Computed values

(0001)-oriented crystalline SiO<sub>2</sub> (α-quartz) with 9.7 geminal surface hydroxyls per nm², surface O atom (bonded to Si, and to Si of the adsorbate; accepting an H bond from O; 0.1 Å above the adsorbate-free surface's top heavy atom) beside the adsorbed product of the step O-H* + SiMe3(NMe2) → O-SiMe3* + HNMe2, surface concentration Γ = 0.70 nm⁻² by PBEsol ΔSCF on r2SCAN+rVV10 geometries (remark: its lab check passed, but had no case like this; the product may have lower forms) => O 1s binding energy (referenced to the vacuum level of the adsorbate-free surface, calibrated to one measured line) 537.68 eV, O 1s chemical shift referenced to the substrate's own O 1s line -0.29 eV
clean α-Al<sub>2</sub>O<sub>3</sub>(0001) slab, surface O atom (bonded to 5 Al; 2.2 Å below the adsorbate-free surface's top heavy atom; one of 2 alike) beside reacted AlHMe2 (split into CH3Al (on O), H (on Al) and CH3 (on Al)), surface concentration Γ = 0.73 nm⁻² by r2SCAN ΔSCF on r2SCAN+rVV10 geometries (remark: its lab check passed, but had no case like this; other products may be lower) => O 1s binding energy (referenced to the vacuum level of the adsorbate-free surface, calibrated to one measured line) 535.72 eV, O 1s chemical shift referenced to the substrate's own O 1s line 0.38 eV, ΔBE_initial(O 1s) vs. substrate peak 0.42 eV, final-state (screening) contribution to the O 1s binding energy shift from the substrate line -0.04 eV
hydroxylated monoclinic HfO2(-111), with 2.3 terminal OH and 2.3 bridging OH per nm², surface O atom (bonded to 3 Hf, and to Hf of the adsorbate; 1.3 Å below the adsorbate-free surface's top heavy atom) beside the adsorbed product of the step O-H* + Hf(OiPr)4 → O-Hf(OiPr)3* + iPrOH, coverage 0.76 per nm² by PBEsol ΔSCF on r2SCAN+rVV10 geometries (remark: its lab check passed, but had no case like this; the product may have lower forms) => O 1s binding energy (referenced to the vacuum level of the adsorbate-free surface, calibrated to one measured line) 535.34 eV, O 1s chemical shift referenced to the substrate's own O 1s line 0.00 eV